First-principles data

Zn$_{2}$Be$_{3}$Si$_{5}$N$_{10}$ [Pc, #7]
functional: HSE
calculated E$_{gap}$: 6.23 eV

NaInSb$_{4}$ [F222, #22], (100) face
functional: r²SCAN+rVV10
IP: 3.57 eV

IrB (iridium monoboride) [P$\bar{6}$m2, #187]
functional: GGA-PBEsol
formation energy from the elements: -0.21 eV atom⁻¹

Be2GeO4 [I-4]
functional: HSE
calculated minimum direct energy gap: 6.18 eV

CsAgSiTe$_{3}$ [P2$_{1}$3, #198]
functional: r²SCAN
calculated E$_{gap}$: 1.75 eV

ordered CsSn$_{0.5}$Ge$_{0.5}$ [P$\bar{4}$2c, #112]
functional: r²SCAN
density: 4.20 g/cm³
energy relative to the most stable decomposition products: 6 meV per atom
E$_{coh}$: 2.49 eV atom⁻¹

Li$_{3}$SnGe$_{2}$ [Cmcm, #63]
functional: r²SCAN
ω$_{p}$,mid/ω$_{p}$,max (principal values): 0.44
solar absorptance of a flat surface: 41 %
visible light transmittance of a film 10 nm thick: 34 %
Q$_{LSP}$ (−ε′/ε″) at 633 nm: 0.00
R at 633 nm: 58 %
reflectance difference between polarizations at 633 nm: 54 points

Na2UF6 [#147]
functional: r²SCAN+U
formation energy from the elements: -3.62 eV atom⁻¹

Zn$_{4}$B$_{6}$O$_{13}$ [I$\bar{4}$3m, #217], (321) face
functional: r²SCAN
remark: may be polar
E$_{surf}$: 1.48 J/m^2

BiMnAlO5 [Pbam]
functional: r²SCAN+U
V/N: 11.1 Å3/atom

Li$_{8}$Ti$_{3}$TaN$_{8}$ [P$\bar{3}$m1, #164]
functional: r²SCAN
formation energy from the elements: -1.19 eV atom⁻¹

MgAl$_{3}$GeN$_{5}$ [P2$_{1}$, #4], (10$\bar{2}$) face
functional: GGA-PBEsol
E$_{surf}$: 1.97 J/m^2

Au2SbAsTe2 [P21]
functional: Boltzmann equation in r²SCAN+rVV10
ratio of coherence conductivity κ$_{c}$ to total lattice thermal conductivity κ$_{L}$ at room temperature (BTE with the r2SCAN functional): 2.00 %
anisotropy factor κ$_{lat}$(max)/κ$_{lat}$(min) at room temperature from the BTE with the r2SCAN meta-GGA: 8.93
worst-direction phonon thermal conductivity k$_{ph}$ at room temperature (Boltzmann transport, r2SCAN): 0.51 W/mK
mean relative phonon linewidth at room temperature (BTE, r2SCAN): 1.10 %
Tr(κ$_{L}$)/3 at room temperature from DFT (r2SCAN) and the Boltzmann transport equation: 2.78 W/mK

Ba$_{2}$PtTiO$_{6}$ [Fm$\bar{3}$m, #225], (211) face
functional: r²SCAN+U
remark: may be polar
E$_{surf}$: 2.09 J/m^2

kesterite Ag2ZnGeS4
functional: r²SCAN
formation energy from the elements: -0.49 eV atom⁻¹
experiment: Ag2ZnGeS4 (phase not stated): formation enthalpy -449.2 kJ/mol (298.15 K, from equilibrium with GeS, GeS2 and ZnS, extrapolated from about 500 K, EMF of galvanic cells)

La16Al15SbO48 [R3]
functional: r²SCAN
bulk elastic modulus: 189 GPa